DFT results

BaAg2GaAl [Imm2] was studied in r2SCAN, where its closest Ag–Ga contact distance equals 2.63 Å, its closest Ga–Al contact distance equals 2.66 Å and its closest Ba–Ag contact distance equals 3.48 Å.
Within r²SCAN+rVV10, C14H12O6S3 [C2/c] is found to have a closest C–H contact distance of 1.08 Å, a closest C–O contact distance of 1.22 Å, a shortest C–C distance of 1.38 Å, a closest O–S contact distance of 1.44 Å and a closest C–S contact distance of 1.70 Å.
ScMg4Rh5 [P4/mmm] was studied in r2SCAN, where its closest Mg–Rh contact distance equals 2.67 Å and its closest Sc–Rh contact distance equals 2.72 Å.
Within r2SCAN, Tb3Tl5 [Cmcm] is found to have a closest Tb–Tl contact distance of 3.09 Å and a shortest Tl–Tl distance of 3.12 Å.
RbCuSb2Cl8 [P-1] was studied in r²SCAN+rVV10, where its closest Cu–Cl contact distance equals 2.12 Å, its closest Sb–Cl contact distance equals 2.42 Å and its closest Rb–Cl contact distance equals 3.19 Å.
La6Zn5In [Cmmm] was studied in r2SCAN, where its closest La–Zn contact distance equals 3.21 Å and its closest La–In contact distance equals 3.34 Å.
Within r2SCAN, LiBaB9O15 [R3c] is found to have a closest B–O contact distance of 1.35 Å, a closest Li–O contact distance of 1.91 Å and a closest Ba–O contact distance of 2.91 Å.
TaPt5 [Cmmm] was studied in r2SCAN, where its closest Ta–Pt contact distance equals 2.72 Å and its shortest Pt–Pt distance equals 2.74 Å.
V12Sn3Sb [Pmmm] was studied in r2SCAN, where its shortest V–V distance equals 2.45 Å, its closest V–Sb contact distance equals 2.76 Å and its closest V–Sn contact distance equals 2.78 Å.
LiIn2S3Br [R-3m] was studied in r2SCAN, where its closest Li–S contact distance equals 2.46 Å, its closest In–S contact distance equals 2.58 Å and its closest Li–Br contact distance equals 2.60 Å.
V4C [I41/amd] was studied in r2SCAN, where its closest V–C contact distance equals 2.03 Å.
YNiIrSi2 [I-4m2] was studied in r2SCAN, where its closest Ir–Si contact distance equals 2.36 Å, its closest Ni–Si contact distance equals 2.36 Å and its closest Y–Si contact distance equals 3.06 Å.